compound & symmetry & case & functional & remark & result & expt. \\
\hline
monoclinic GeSi$_2$O$_6$ & #5 & neutral oxygen vacancy (site 2 of 3), 36-atom supercell, referenced to the pure elements & PBE+D3(BJ) & doubtful: it includes the strain energy of another functional's geometry & formation energy E$_f$ 4.0 eV & - \\
alpha-WO$_3$ & #129 & - & RPBE & - & ΔE$_f$ -2.1 eV/atom & WO3 (P21/c): formation enthalpy = -200 kcal/mol \\
Ti2HfCN2 & P3m1 & neutral Hf vacancy, 24-atom cell & PBE & - & N(E) within ~0.4 eV of E$_F$ 0.273 states/eV per atom & - \\
CsGaS$_2$-mC16 & - & (001) facet, thickness t = 11.1 Å & PBE+D3(BJ) & doubtful: it includes the strain energy of another functional's geometry & γ$_{surf}$ 0.5 J m⁻² & - \\
AgAl5 & P2/m & (001) surface, 13.9 Å film & LDA & - & average nearest-neighbor distance 2.782 Å; distance between the top and bottom atomic planes of the slab 11.53 Å; shortest interatomic distance 2.757 Å & - \\
Bi2Sb2Se3Te3 & C2/m & - & PBEsol & without LO-TO splitting & maximum zone-center phonon frequency (no LO-TO splitting) 173 cm-1 & - \\
monoclinic TiRhCl$_6$ & #5 & ultrathin sheet, layer number N = 1 & PBE+D3(BJ) & doubtful: the cell's symmetry or starting geometry may have kept it from a lower structure & CBM depth below vacuum 5.2 eV & - \\
WNi & P4/mmm & (110) surface, 7.5 Å film & LDA & - & N(E) within ~0.2 eV of E$_F$ 0.941 states/eV per atom & - \\
monoclinic In$_6$Al & #12 & neutral indium self-interstitial, Al-rich environment, 35 atoms per supercell & LDA & doubtful: it includes the strain energy of another functional's geometry & formation energy E$_f$ -0.4 eV & - \\
monoclinic ordered Ge$_{1.5}$Si$_{1.5}$N$_4$ & #5 & neutral nitrogen vacancy (site 4 of 4), 28-atom supercell, referenced to the pure elements & LAK & doubtful: it includes the strain energy of another functional's geometry & formation energy E$_f$ 4.7 eV & - \\
K2PtC2 & P-3m1 & (11-20) surface, 5.1 Å film & HSE06@PBE & - & CBM depth below vacuum 0.6 eV & - \\
orthorhombic HfPdSi & #62 & (001) facet, thickness t = 11.3 Å & r2SCAN & doubtful: it includes the strain energy of another functional's geometry & γ$_{surf}$ 2.5 J m⁻² & - \\